Formula & Symmetry & System & Functional & Remark & Result \\
\hline
OsAl & Pm-3m, No. 221 & unsupported 1.06-nm-thick nanosheet with (110) faces, made, 5-layer slab at 300 K, current in the [001] direction & RPBE on rescaled r2SCAN geometries & not checked against measurements & ballistic Landauer conductance per unit width at μ − EF = -0.2 eV 15.0 G₀/nm; ballistic Landauer conductance per unit width at μ − EF = -0.1 eV 15.0 G₀/nm; ballistic Landauer conductance per unit width at μ − EF = +0.1 eV 14.5 G₀/nm; ballistic Landauer conductance per unit width at μ − EF = +0.2 eV 13.3 G₀/nm \\
MoSSe (S-Mo-Se upward) atop MoSSe (Se-Mo-S upward) in the stacking halfway from AbA BcB to AbA CaC & - & under +2% biaxial strain, stacking listed bottom to top, anions in uppercase & r2SCAN+rVV10 & not checked against measurements & E − E(AbA BcB) 17.08 meV per unit cell; d_int (distance between the layers' facing atomic planes) 3.147 Å \\
SrF2(111) surface & - & ligand transfer F* + Sn(acac)2 → acac* + SnF(acac), which hands acac to a top Sr atom (originally bonded to 7 F), 1.29 nm² surface cell & r2SCAN+rVV10 & - & new O–Sr bond length in the product 2.77 Å \\
Al(N(CH3)2)2(dmap) adsorbed on Al-terminated NiAl(100) & - & dmap: 1-dimethylamino-2-propoxide & rev-vdW-DF2 & - & change in zero-point energy upon adsorption 0.03 eV; work function change upon adsorption at one adsorbate per 1.49 nm² -1.10 eV; upper end of the adsorbate's harmonic vibrational spectrum 3037 cm⁻¹ \\
amorphous Ta75Si25 with one added Ge atom & - & largest interstitial voids as initial sites, relaxed, arithmetic mean over sites & RPBE on r2SCAN geometries & not checked against measurements; a learned potential made the glass & solution energy with bulk germanium as the reference state 0.78 eV \\
H-saturated Si(100)-2×1 (two H per dimer, one on each Si) & - & reaction Si-H* + WCl5 → Si-WCl4* + HCl (ligand exchange on a hydrogen-ended surface), 1.18 nm² supercell & transition-state theory on rev-vdW-DF2//r2SCAN+rVV10 & not checked against measurements & log10 of the gas-surface reaction rate per available site (s⁻¹) at a reactant partial pressure of 1 Torr and 100 °C -2.3; log10 of the gas-surface reaction rate per available site (s⁻¹) at a reactant partial pressure of 1 Torr and 200 °C -1.8; log10 of the gas-surface reaction rate per available site (s⁻¹) at a reactant partial pressure of 1 Torr and 300 °C -1.4; log10 of the gas-surface reaction rate per available site (s⁻¹) at a reactant partial pressure of 1 Torr and 400 °C -1.2; decadic logarithm of the unimolecular rate constant (s⁻¹) for reaction of the adsorbed complex at 100 °C 0.6; decadic logarithm of the unimolecular rate constant (s⁻¹) for reaction of the adsorbed complex at 200 °C 3.2 \\
F at the coincidence interface between Ru(0001) and β-Si3N4(0001) & - & area per solute 1.58 nm², supercell with 25:3 surface cells, rotation angle 30°, in-plane strains in Si3N4 of 2.6% and 2.6% & DFT-r2SCAN & not checked against measurements; an idealized interface, with no sites tried inside the Si3N4; the fracture surfaces are metastable; includes a transfer of charge that parted faces wouldn't have & E_seg^FS, solute from a bulk substitutional site in Ru to the Si3N4 fracture surface (negative = binding) -6.53 eV \\
mercury-doped GaAs (F-43m) with a dopant concentration of 6.9×10²⁰ atoms/cm³ (3.12% of the gallium replaced) & - & periodic charge-neutral doping, pristine r2SCAN lattice constants, SOC not included & DFT-r2SCAN & not checked against measurements & energy shift upon doping of the lowest component of the split valence band maximum -0.646 eV; SW of the lowest VBM sublevel 9 %; doping-induced shift of the second-lowest VBM-derived level 0.148 eV; second-lowest-sublevel spectral weight of the split valence band edge Ev 89 % \\
dissociation of adsorbed Zr(CH3)Cl3 into adsorbed ZrCl3 and CH3 on the Al-terminated (110) surface of D0₂₃ ZrAl3 & - & - & r2SCAN+rVV10//rev-vdW-DF2 & the same calculation in rev-vdW-DF2 missed its lab check; the saddle has no imaginary mode on a rigid slab & forward activation barrier from the adsorbed reactant 0.73 eV \\
layered hexagonal AlN alloyed with Ca and Ti (16.7% and 16.7% of the cation sublattice, respectively), flat layers imposed & - & wz (0001) in-plane lattice, ε∥ = +2%, 1 SQS, Al32Ca8Ti8N48 & r2SCAN+rVV10 & not checked against measurements & total energy difference with respect to the wurtzite-phase film 212.9 meV per formula unit \\
dissociation of adsorbed CH3OH into adsorbed CH3O and H on C2H5-precovered Ru(0001) (5.9 C2H5 per nm²) & - & surface cell area 1.02 nm² & rev-vdW-DF2 & - & O–H distance in the transition state, breaking bond 1.42 Å; imaginary frequency of the transition state (magnitude, rigid slab) 1114 cm⁻¹; net adsorbate charge at the transition state from Bader analysis -0.40 e; ΔZPE‡ (forward) -0.20 eV \\
ordered In0.5Al0.5P & P-4m2, No. 115 & O substitutional on P & DFT-HSE06 & this method missed its lab check & (+1/−1) defect level above the top of the valence band 1.10 eV; (+1/−1) defect level below the bottom of the conduction band 1.17 eV \\